We ran DFT (r2SCAN) on CoH₄Sc [Cmcm, orthorhombic] and found that its largest atomic magnetic moment is 1.01 μ_B, its μ_0M_s is 0.00 T, its modulus of the electron spin polarization P(EF) is 0.0 % and its E(lowest non-FM order) − E(FM) is -60.8 meV per magnetic atom.